Within rev-vdW-DF2, MgTe [P-3m1, #164] is found to have a compression modulus of 21 GPa.

C12H8AgN5Se3 [C2, #5] was studied in r2SCAN+D3(BJ) (remark: doubtful), where its effective mass of electrons equals 0.73 mₑ.

Ni2Se [Cmcm, #63] (ε_[001] = -2%, uniaxial) was studied in r2SCAN+rVV10, where its longest Ni bond length in the first coordination shell equals 2.518 Å and its average lateral strain equals 0.667 %.

Within GW (G₀W₀@r2SCAN), RbNCO [R3m, #160] is found to have a calculated lowest direct band-gap energy E_dir of 7.833 eV.

Within vdW-DF-cx, SnS2 [R-3m, #166] (cell parameters taken from SnSe2) is found to have an elastic constant C11 of 76.14 GPa, an elastic constant C12 of 11.60 GPa, an elastic constant C13 of 0.14 GPa, an elastic constant C33 of 0.29 GPa and an elastic constant C44 of 5.47 GPa.

Y3NbO7 [Cmcm] (+0.8% biaxial strain in the (001) plane) was studied in r2SCAN, where its cell volume per atom equals 13.2 Å3/atom.

Within PET-OMat-S (machine-learned potential), Zr2Ta3NbN2 [P4mm, #99] (ε_biax = -1.6% in the (001) plane) is found to have a strain energy per atom of 6.933 meV atom⁻¹ and an average in-plane stress (σxx + σyy)/2 (tensile > 0) of -4.542 GPa.

Ti6NbAl5 [P2/m] was studied in r2SCAN-L, where its mean density of states in a window of roughly ±0.4 eV centred on EF equals 0.828 states/eV per atom.

Sr2WAgO6 [C2/m] (+3.6% uniaxial strain along [001]) was studied in PBEsol, where its mean density of states in a window of roughly ±0.2 eV centred on EF equals 0.312 states/eV per atom, its strain energy per atom equals 6.141 meV atom⁻¹ and its longitudinal stress in uniaxial tension (+) or compression (−) equals 4.233 GPa.

Within r2SCAN, RbSbV2O6 [I-42m] is found to have a ΔHf of -2.04 eV atom⁻¹.

Within PBEsol, Pt3Mn4 [R3, #146] (remark: not the ground state; doubtful: the cells may be in different spin or electronic states, so their differences needn't come from the stated change) is found to have a net spin moment of 2.09 μB per atom.

CrS2 [Pa-3, #205] was studied in rev-vdW-DF2, where its cell volume per atom equals 15.3 Å3/atom.